Q: What does r2SCAN give for the (1 0 3) face of CaCu<sub>2</sub>Ga<sub>2</sub> (space group I4/mmm)?
A: The surface energy per unit area is 0.90 J m⁻².

Task: estimate the r2SCAN+rVV10 result for the (0001) face of KLiAgSbS<sub>4</sub> (space group P3<sub>1</sub>) (remark: may be polar).
Answer: surface energy per unit area 0.53 J m⁻²

Q: What does PBEsol give for the (001) surface of BaMgSn (space group P4/nmm)?
A: The surface energy per unit area is 0.30 J m⁻².

Q: What does r2SCAN+rVV10 give for the (1 0 -1) face of ZnTiN<sub>2</sub> (zinc titanium nitride) (space group P2<sub>1</sub>)?
A: The surface energy per unit area is 1.60 J m⁻².